First-principles data

formula, space group, case, theory, remark, result, experimental value
LiPdZn2, "Fm-3m, cubic", at 5 GPa, rev-vdW-DF2, -, "near-Fermi-level density of states (DOS, window half-width ≈ 0.2 eV) 0.306 states/eV per atom; mean Fermi speed 10.48 10⁵ m/s; GH 28.59 GPa; Young's modulus (Voigt–Reuss–Hill average) 79.31 GPa; elastic modulus C11 123.1 GPa; elastic modulus C12 114.2 GPa", -
IrCu, "P-6m2, hexagonal", -0.75% uniaxial strain along [1-100], GGA-PBE, -, "near-Fermi-level density of states (DOS, window half-width ≈ 0.2 eV) 1.187 states/eV per atom; mean Fermi speed 3.037 10⁵ m/s", -
1T-TiSe2, -, +1% biaxial strain in the (0001) plane, vdW-DF-cx, -, "near-Fermi-level density of states (DOS, window half-width ≈ 0.2 eV) 0.275 states/eV per atom; mean Fermi speed 3.504 10⁵ m/s; energy difference ΔE with respect to the unstrained lattice 1.910 meV atom⁻¹; mean in-plane normal stress in the tension-positive convention 1.405 GPa", -
Na3SbAs2Cl2, Fmm2, at 1.5 GPa, WC, -, "near-Fermi-level density of states (DOS, window half-width ≈ 0.2 eV) 0.371 states/eV per atom", -
AgCu2Sn, "Pmn21, orthorhombic", -0.5% biaxial strain in the (001) plane, PBE+rVV10L, -, "near-Fermi-level density of states (DOS, window half-width ≈ 0.2 eV) 0.284 states/eV per atom", -
CrSb, "F-43m, cubic", at 10 GPa, r²SCAN, -, "near-Fermi-level density of states (DOS, window half-width ≈ 0.2 eV) 0.364 states/eV per atom; mean Fermi speed 6.300 10⁵ m/s; DOS spin polarization near EF 100 %; largest local spin magnetic moment μ_spin 3.082 μB", "CrSb (hexagonal, P63/mmc) at ambient pressure: ordered moment 2.7 μB (for Cr, neutron diffraction)"
L21 Co2MnSi, -, +6.75% shear strain between [110] and [001], WC, -, "near-Fermi-level density of states (DOS, window half-width ≈ 0.2 eV) 0.303 states/eV per atom; mean Fermi speed 5.144 10⁵ m/s; DOS spin polarization near EF 97.37 %; largest local spin magnetic moment μ_spin 2.843 μB", "unstrained Co2MnSi (L21, Fm-3m): ordered moment 3.6 μB (for Mn)"
In6SSe2Te6, -, two-dimensional (2D) nanosheet, GGA-PBE, -, "near-Fermi-level density of states (DOS, window half-width ≈ 0.2 eV) 0.356 states/eV per atom", -
Si4GeC3, "P-43m, cubic", -2% uniaxial strain along [111], LDA, doubtful, "near-Fermi-level density of states (DOS, window half-width ≈ 0.2 eV) 0.104 states/eV per atom", -
Cu3CTe, "Pmmm, orthorhombic", -, GGA-PBE, -, "near-Fermi-level density of states (DOS, window half-width ≈ 0.2 eV) 0.677 states/eV per atom", -
Ca2WReO6, "Fm-3m, cubic", -, GGA-PBEsol, -, "near-Fermi-level density of states (DOS, window half-width ≈ 0.2 eV) 0.293 states/eV per atom", -
TaMoN2, "P-3m1, trigonal", -, RPBE, -, "near-Fermi-level density of states (DOS, window half-width ≈ 0.2 eV) 0.410 states/eV per atom; mean Fermi speed 5.987 10⁵ m/s", -
NaAg3Al, P6/mmm, -, PW91, -, "near-Fermi-level density of states (DOS, window half-width ≈ 0.2 eV) 0.271 states/eV per atom", -
Sn4Ge3, "C2/m, monoclinic", at 6 GPa, RPBE+SOC, doubtful, "near-Fermi-level density of states (DOS, window half-width ≈ 0.2 eV) 0.459 states/eV per atom", -
Ni3In2Sb2, "C2/m, monoclinic", +1.5% biaxial strain in the (001) plane, LAK, -, "near-Fermi-level density of states (DOS, window half-width ≈ 0.2 eV) 0.358 states/eV per atom", -
ScFeS3, "Pm-3m, cubic", -, GGA-PBEsol, -, "near-Fermi-level density of states (DOS, window half-width ≈ 0.2 eV) 0.952 states/eV per atom; DOS spin polarization near EF -68.85 %; largest local spin magnetic moment μ_spin 2.091 μB", -
ZrMoN2, "R-3m, rhombohedral", -1.5% biaxial strain in the (0001) plane, GGA-PBEsol, -, "near-Fermi-level density of states (DOS, window half-width ≈ 0.2 eV) 0.505 states/eV per atom; energy difference ΔE with respect to the unstrained lattice 6.183 meV atom⁻¹; mean in-plane normal stress in the tension-positive convention -5.365 GPa", -
Hf2CN, "R-3m, rhombohedral", -0.75% uniaxial strain along [0001], GGA-PBEsol, -, "near-Fermi-level density of states (DOS, window half-width ≈ 0.2 eV) 0.231 states/eV per atom; energy difference ΔE with respect to the unstrained lattice 0.910 meV atom⁻¹; uniaxial normal stress (compression negative) -3.219 GPa", -
AuMn, "Pm-3m, cubic", on the lattice of AuZn, GGA-PBEsol, -, "near-Fermi-level density of states (DOS, window half-width ≈ 0.2 eV) 0.648 states/eV per atom; mean Fermi speed 5.761 10⁵ m/s; DOS spin polarization near EF -51.05 %; largest local spin magnetic moment μ_spin 3.751 μB; ħω_p (directional average) 7.210 eV; bulk resistivity × MFP, directional mean 7.439 10⁻¹⁶ Ω m²", "unstrained AuMn (body-centred tetragonal, c/a < 1, P4/mmm): ordered moment 4.2 μB (for Mn)"
Pb2FeI6, "Fm-3m, cubic", -, GGA-PBE, doubtful, "near-Fermi-level density of states (DOS, window half-width ≈ 0.2 eV) 0.331 states/eV per atom", -
SnSb2Se2Te2, "R-3m, rhombohedral", -0.8% biaxial strain in the (0001) plane, SCAN, -, "near-Fermi-level density of states (DOS, window half-width ≈ 0.2 eV) 0.237 states/eV per atom", -
CoNi3B2, Fmm2, +1.5% uniaxial strain along [001], GGA-PBE, -, "near-Fermi-level density of states (DOS, window half-width ≈ 0.2 eV) 0.751 states/eV per atom; DOS spin polarization near EF -16.42 %; largest local spin magnetic moment μ_spin 0.690 μB; energy difference ΔE with respect to the unstrained lattice 2.113 meV atom⁻¹; uniaxial normal stress (compression negative) 4.895 GPa", -
Mg3Au3GaSb, "R3m, rhombohedral", -, GGA-PBE, -, "near-Fermi-level density of states (DOS, window half-width ≈ 0.2 eV) 0.309 states/eV per atom", -
HfSnSSe3, -, two-dimensional (2D) nanosheet, LDA, -, "near-Fermi-level density of states (DOS, window half-width ≈ 0.2 eV) 0.211 states/eV per atom", -